DFT results

LDA (VWN) run on TiVS2, slab model of the (010) surface, roughly 12 angstroms thick, using the ordered phase's crystallographic axes finished: N(E) within ~0.2 eV of EF = 0.660 states/eV per atom
r2SCAN meta-GGA run on IrRhAl2 (P4/mmm) finished: N(E) within ~0.2 eV of EF = 0.254 states/eV per atom, average Fermi velocity = 4.641 10⁵ m/s
GGA-PBEsol run on Hf2Zr2AuCu (C2/m) finished: N(E) within ~0.2 eV of EF = 0.555 states/eV per atom
GGA-PBE run on AgAl (P2/m), (100) surface, 3.7 Å film finished: N(E) within ~0.2 eV of EF = 0.306 states/eV per atom
GGA-PBE run on NbTaC2(110) surface (P4/mmm), t_film = 8.9 Å finished: N(E) within ~0.2 eV of EF = 0.417 states/eV per atom
DFT-LDA run on Fe2Ni(10-10) surface (P-3m1), t_film = 13.5 Å (remark: doubtful) finished: N(E) within ~0.2 eV of EF = 1.353 states/eV per atom, spin polarization near EF = -22.08 %, maximum site-projected spin moment = 2.583 Bohr magnetons
r²SCAN+SOC run on Ge(0001) surface (P63/mmc), t_film = 5.0 Å finished: N(E) within ~0.2 eV of EF = 0.284 states/eV per atom
GGA-PBEsol run on Ni2GeSi (P21/m) finished: N(E) within ~0.2 eV of EF = 0.291 states/eV per atom
GGA-PBE run on TiNbSi4(110) surface (F222), t_film = 8.4 Å finished: N(E) within ~0.2 eV of EF = 0.472 states/eV per atom
r2SCAN meta-GGA run on EuO(110) surface (Fm-3m), t_film = 8.8 Å (remark: doubtful) finished: N(E) within ~0.2 eV of EF = 0.623 states/eV per atom, spin polarization near EF = 99.17 %
r2SCAN meta-GGA run on TlInBi2 (Pmma) (remark: doubtful) finished: N(E) within ~0.2 eV of EF = 0.404 states/eV per atom
DFT-LDA run on ZrSnSSe3 (Cm) finished: N(E) within ~0.2 eV of EF = 0.244 states/eV per atom
GGA-PBE run on CoCuSi4 (R-3m) finished: N(E) within ~0.2 eV of EF = 0.270 states/eV per atom
PBEsol+D3(BJ) run on vulcanite (CuTe) (Pmmn), sheet, 1 layer finished: N(E) within ~0.2 eV of EF = 0.316 states/eV per atom
WC run on WMo, slab model of the (001) surface, slab thickness ca. 13 Å, Miller indices {110} in the underlying cubic lattice, Re substitution at the outermost Mo positions (remark: doubtful: the average over energy may be far from the value at the Fermi level itself, and can even change the other way) finished: N(E) within ~0.2 eV of EF = 0.713 states/eV per atom
r2SCAN meta-GGA run on NiAs-type SnCu (P63/mmc), (10-10) surface, 14.3 Å film finished: N(E) within ~0.2 eV of EF = 0.448 states/eV per atom
GGA-PBEsol run on ScAg2(100) surface (I4/mmm), t_film = 3.6 Å finished: N(E) within ~0.2 eV of EF = 1.117 states/eV per atom
PBE+D3 run on CuAl4(001) surface (C2/m), t_film = 17.8 Å finished: N(E) within ~0.2 eV of EF = 0.346 states/eV per atom
AM05 run on SrCaN(110) surface (P2/m), t_film = 9.5 Å finished: N(E) within ~0.2 eV of EF = 0.286 states/eV per atom
GGA-PBE run on Sr2HfRuO6(100) surface (I4/m), t_film = 11.4 Å finished: N(E) within ~0.2 eV of EF = 0.211 states/eV per atom, spin polarization near EF = -99.58 %
GGA-PBEsol run on KHg2, slab model of the (110) surface, roughly 11 Å in thickness, outermost Hg sites occupied by In finished: N(E) within ~0.2 eV of EF = 0.566 states/eV per atom
optB88-vdW run on WGeSi (I4mm), (110) surface, 11.6 Å film finished: N(E) within ~0.2 eV of EF = 0.613 states/eV per atom
GGA-PBEsol run on CuAu-type NaBi(110) surface, t_film = 9.6 Å finished: N(E) within ~0.2 eV of EF = 0.367 states/eV per atom
GGA-PBEsol run on Co2Cu (P-3m1), (10-10) surface, 4.3 Å film finished: N(E) within ~0.2 eV of EF = 1.030 states/eV per atom, spin polarization near EF = -66.20 %, maximum site-projected spin moment = 1.789 Bohr magnetons
DFT-LDA run on TiGeSi(100) surface (Fdd2), t_film = 6.1 Å finished: N(E) within ~0.2 eV of EF = 0.771 states/eV per atom
GGA-PBE run on Al2Cu, slab model of the (101) surface, roughly 8 Å in thickness, outermost Cu sites occupied by Ru (remark: doubtful) finished: N(E) within ~0.2 eV of EF = 0.427 states/eV per atom
r²SCAN+SOC run on WC-type TaN(11-20) surface, t_film = 13.3 Å finished: N(E) within ~0.2 eV of EF = 0.340 states/eV per atom
GGA-PBE run on WC-type TaC(11-20) surface (P-6m2), t_film = 6.0 Å finished: N(E) within ~0.2 eV of EF = 0.485 states/eV per atom
GGA-PBEsol run on NbP (P-6m2), (11-20) surface, 8.2 Å film finished: N(E) within ~0.2 eV of EF = 0.514 states/eV per atom
GGA-PBE run on white tin (Sn) finished: N(E) within ~0.2 eV of EF = 0.465 states/eV per atom, average Fermi velocity = 12.92 10⁵ m/s
optB86b-vdW run on ScAlAs2 (R-3m) finished: N(E) within ~0.2 eV of EF = 0.188 states/eV per atom, average Fermi velocity = 4.677 10⁵ m/s
GGA-PBEsol run on 4H hexagonal Ag finished: N(E) within ~0.2 eV of EF = 0.272 states/eV per atom, average Fermi velocity = 13.62 10⁵ m/s